formula & symmetry & theory & average volume per atom [Å^3/atom] \\
\hline
Ba4Na4SeS3F4 & I4mm, no. 107 & r2SCAN meta-GGA & 22.9 \\
NiAlPb & F-43m, no. 216 & r2SCAN meta-GGA & 18.4 \\
K2Pd3Te4 & Fmmm, no. 69 & r2SCAN meta-GGA & 30.5 \\
Pd7ZnSb2As2 & I4/mmm, no. 139 & DFT (PBEsol) & 18.4 \\